low-density a-InGaZnO₄ model with ρ = 4.75 g·cm⁻³, O atom (neighbours Ga at 1.87 Å (which has 4 O), In at 2.09 Å (5 O), In at 2.21 Å (5 O), In at 2.54 Å (4 O); 2.4 Å from the defect) at an O vacancy (charge 0; the missing O was bonded to 2 In and 1 Ga; nearest metals Ga at 1.9 Å, In at 1.9 Å, In at 2.4 Å, Zn at 3.3 Å and Zn at 3.4 Å), 1 eV broadening, energy scale calibrated to ZnO's measured peak by r²SCAN with half a core hole (remark: such values missed their lab check; a learned potential made the glass; the structure isn't a minimum in HSE06) → leading-edge position of the O K-edge XAS at σ_abs = 0.25 Mb 531.63 eV, O K-edge XAS centroid (528–548 eV) 538.63 eV, energy position of peak 1 of 3 in the O K-edge X-ray absorption near-edge structure 535.7 eV, E_peak (O K-edge XAS, 2nd of 3 peaks) 538.0 eV, oxygen K-edge NEXAFS peak position (3rd peak out of 3) 540.9 eV
amorphous In-Ga-Zn oxide (In:Ga:Zn = 2:1:2), O atom (of a hydroxyl; neighbours Zn at 2.09 Å (which has 4 O), In at 2.19 Å (6 O), In at 2.20 Å (6 O); H at 0.998 Å; 1.0 Å from the defect) at interstitial H (charge +1; as a hydroxyl; nearest metals In at 2.6 Å, Zn at 2.7 Å, In at 2.7 Å, In at 2.7 Å and In at 2.8 Å), 1 eV broadening, energy scale calibrated to ZnO's measured peak by r²SCAN with a full core hole (remark: such values missed their lab check; a learned potential made the glass) → leading-edge position of the O K-edge XAS at σ_abs = 0.25 Mb 533.20 eV, O K-edge XAS centroid (528–548 eV) 539.47 eV, energy position of peak 1 of 2 in the O K-edge X-ray absorption near-edge structure 535.2 eV, E_peak (O K-edge XAS, 2nd of 2 peaks) 539.2 eV
amorphous Ga₂O₃ (a-Ga₂O₃), O atom (neighbours Ga at 1.86 Å (which has 4 O), Ga at 1.88 Å (4 O), Ga at 1.94 Å (6 O)), defect-free, quenched sample 2, 1 eV broadening, energy scale calibrated to ZnO's measured peak by r²SCAN with a full core hole (remark: such values missed their lab check; a learned potential made the glass) → leading-edge position of the O K-edge XAS at σ_abs = 0.25 Mb 533.07 eV, O K-edge XAS centroid (528–548 eV) 538.88 eV, energy position of peak 1 of 4 in the O K-edge X-ray absorption near-edge structure 535.5 eV, E_peak (O K-edge XAS, 2nd of 4 peaks) 538.5 eV, oxygen K-edge NEXAFS peak position (3rd peak out of 4) 545.3 eV, energy position of peak 4 of 4 in the O K-edge X-ray absorption near-edge structure 547.1 eV
a-In–Ga–Zn–O with cation ratio In:Ga:Zn = 1:3:2, O atom (neighbours Ga at 1.84 Å (which has 4 O), Ga at 1.85 Å (4 O), Zn at 1.97 Å (4 O)), defect-free, quenched sample 2, 1 eV broadening, energy scale calibrated to ZnO's measured peak by r²SCAN with half a core hole (remark: such values missed their lab check; a learned potential made the glass) → leading-edge position of the O K-edge XAS at σ_abs = 0.25 Mb 532.97 eV, O K-edge XAS centroid (528–548 eV) 538.85 eV, energy position of peak 1 of 2 in the O K-edge X-ray absorption near-edge structure 536.0 eV, E_peak (O K-edge XAS, 2nd of 2 peaks) 538.0 eV
a-In–Ga–Zn–O with cation ratio In:Ga:Zn = 1:2:1, O atom (neighbours Ga at 1.83 Å (which has 4 O), Zn at 1.89 Å (4 O), In at 2.05 Å (5 O)), defect-free, quenched sample 2, 1 eV broadening, energy scale calibrated to ZnO's measured peak by LAK with a full core hole on r²SCAN geometries (remark: such values missed their lab check; a learned potential made the glass) → leading-edge position of the O K-edge XAS at σ_abs = 0.25 Mb 531.72 eV, O K-edge XAS centroid (528–548 eV) 538.86 eV, energy position of peak 1 of 4 in the O K-edge X-ray absorption near-edge structure 532.4 eV, E_peak (O K-edge XAS, 2nd of 4 peaks) 535.4 eV, oxygen K-edge NEXAFS peak position (3rd peak out of 4) 537.6 eV, energy position of peak 4 of 4 in the O K-edge X-ray absorption near-edge structure 547.4 eV
a-In–Ga–Zn–O with cation ratio In:Ga:Zn = 5:1:3, O atom (neighbours In at 2.11 Å (which has 6 O), In at 2.21 Å (6 O), In at 2.37 Å (6 O), In at 2.38 Å (5 O)), defect-free, quenched sample 2, 1 eV broadening, energy scale calibrated to ZnO's measured peak by r²SCAN with half a core hole (remark: such values missed their lab check; a learned potential made the glass) → leading-edge position of the O K-edge XAS at σ_abs = 0.25 Mb 531.06 eV, O K-edge XAS centroid (528–548 eV) 537.65 eV, energy position of peak 1 of 2 in the O K-edge X-ray absorption near-edge structure 532.9 eV, E_peak (O K-edge XAS, 2nd of 2 peaks) 537.9 eV
amorphous In-Ga-Zn oxide (In:Ga:Zn = 4:2:3), O atom (of those within 4 Å) whose 1s level changes most at an O vacancy (charge +2) by r²SCAN with a full core hole (remark: such values missed their lab check; a learned potential made the glass; some sites aren't minima in HSE06; some sites include a lasting rearrangement of the glass) → 16-site average of the O K-shell photoabsorption threshold Eth (0.25 Mb crossing, 1 eV smearing, calibrated to the experimental ZnO peak position) 531.78 eV, lowest O K-edge XAS onset energy among 16 sites (at a cross section of 0.25 Mb, broadened by 1 eV, aligned to the experimental ZnO peak) 530.60 eV, upper end of the range of oxygen K-edge onsets across 16 sites (defined at 0.25 Mb, 1 eV spectral broadening, energy axis calibrated with the measured ZnO peak) 533.19 eV, 1σ dispersion in the onset position of the oxygen K absorption edge over 16 sites 0.75 eV, 16-site mean of the normalised first moment M1/M0 of the O K-edge XAS (528–548 eV integration window, 1 eV broadening, calibrated against the measured ZnO peak) 538.38 eV, minimum over 16 sites of the intensity-weighted mean energy of the O K-edge absorption in the 528–548 eV range, with 1 eV broadening and calibration to the measured ZnO peak 537.91 eV
a-InGaO (In:Ga = 3:1), O atom (neighbours Ga at 1.88 Å (which has 4 O), In at 2.16 Å (6 O), In at 2.25 Å (5 O), In at 2.25 Å (6 O)), defect-free, quenched sample 3, 1 eV broadening, energy scale calibrated to ZnO's measured peak by r²SCAN with a full core hole (remark: such values missed their lab check; a learned potential made the glass) → leading-edge position of the O K-edge XAS at σ_abs = 0.25 Mb 532.11 eV, O K-edge XAS centroid (528–548 eV) 538.61 eV, energy position of peak 1 of 3 in the O K-edge X-ray absorption near-edge structure 536.1 eV, E_peak (O K-edge XAS, 2nd of 3 peaks) 538.5 eV, oxygen K-edge NEXAFS peak position (3rd peak out of 3) 547.1 eV